Computed values

wurtzite GaN [P6_3mc, #186], substitutional indium impurity at the gallium site adjacent to a substitutional cadmium impurity at the gallium site (In_Ga–Cd_Ga), charge +1, spin 1, about C1 symmetry, nucleus: Ga with 4 N at 1.93 to 1.95 Å, 5.19 Å from the atom with the most spin by PBEsol on HSE06 geometries (remark: the isotropic part lacks core polarization) -> isotropic ⁶⁹Ga hyperfine coupling a -22.0 MHz, axial ⁶⁹Ga hyperfine coupling b (A∥ = a + 2b) 0.84 MHz